First-principles data

transition-state theory on rev-vdW-DF2//r2SCAN+rVV10 run on OH-terminated amorphous SiO2 (4.1 OH nm⁻²), reaction [C2H3O2]* + Hf(NMe2)4 → NMe2* + [C2H3O2]Hf(NMe2)3 (Hf(NMe2)4 = tetrakis(dimethylamido)hafnium) at a full inhibitor layer of acetic acid (bound by AcOH + OH* → C2H3O2* + H2O; 3.4 per nm²), lateral cell area 1.45 nm², under 10 Pa of gas (remark: not checked against measurements; from a constrained structure, not a true saddle; one patch of a glass that a learned potential made; the slab has a lower form; with estimated vibrations) finished: base-10 logarithm of the per-site net rate in s⁻¹ at 150 °C, assuming no competing reactions = 0.7, base-10 logarithm of the per-site net rate in s⁻¹ at 250 °C, assuming no competing reactions = -0.5, base-10 logarithm of the per-site net rate in s⁻¹ at 350 °C, assuming no competing reactions = -1.2